## amorphous InGaZnO4 quenched at 3 K/ps, Ga atom (bonded to 4 O; 2.80 Å from the defect) at interstitial H (charge -1; as H on metal; nearest metals In at 1.9 Å, In at 2.0 Å, Ga at 2.7 Å, Ga at 2.8 Å and Zn at 3.0 Å)
r2SCAN results
remark: not checked against measurements; a learned potential made the glass; usually not the lowest form at this charge; without the cell's charged background, about 0.2 eV higher per unit of positive charge; with the core hole its sign may differ
initial-state Ga 1s binding-energy shift (relative to its element's mean in the defect-free film): 0.01 eV
initial-state Ga 1s binding-energy shift (relative to the same atom without the defect): 0.04 eV